Calculated properties

ordered BaAl$_{1.5}$In$_{0.5}$O$_{4}$ in P3, no. 143, at the lattice parameters of Ba$_{2}$Al$_{3}$GaO$_{8}$ by DFT-HSE06 -> computed energy band gap 4.66 eV
SrReTeO$_{6}$ in P312, no. 149 by PBEsol+SOC -> computed energy band gap 0.00 eV
ordered LuTe$_{0.5}$S$_{0.5}$ in R$\bar{3}$m, no. 166 by DFT-r2SCAN -> computed energy band gap 0.00 eV
BaSrY2O5 in P-1, +0.75% biaxial strain in the (001) plane by DFT-HSE06 -> computed energy band gap 4.62 eV
NbRe$_{2}$S$_{3}$Se$_{3}$ in P3m1, no. 156 by r2SCAN+D3(BJ) -> computed energy band gap 0.00 eV
ordered HgGe$_{0.5}$Si$_{0.5}$P$_{2}$ in I$\bar{4}$, no. 82 by optB88-vdW -> computed energy band gap 0.28 eV
Cs2CdGeTe4 in I-42m by DFT-PBEsol -> computed energy band gap 0.60 eV
C$_{22}$H$_{18}$O$_{2}$ in P$\bar{1}$, no. 2 by non-SCC DFTB+LJ (tight binding) -> computed energy band gap 3.25 eV
Sb$_{4}$Se$_{3}$ in R$\bar{3}$m, no. 166, +1.5% isotropic strain within the (0001) plane by B1WC (remark: doubtful: the k-points may have missed a band edge, or a crossing of bands) -> computed energy band gap 0.38 eV
AuAgS$_{4}$ in P2/c, no. 13 by DFT (LDA) (remark: doubtful: the result may owe much to the strain of another method's geometry) -> computed energy band gap 0.41 eV
Fe$_{6}$CN$_{2}$ in P$\bar{3}$1m, no. 162, under an applied pressure of 15 GPa by rSCAN -> computed energy band gap 0.00 eV
Sr$_{3}$Sc$_{2}$ZrO$_{9}$ in P$\bar{3}$m1, no. 164, at the lattice parameters of Ba$_{3}$Sc$_{2}$ZrO$_{9}$ by TM -> computed energy band gap 0.00 eV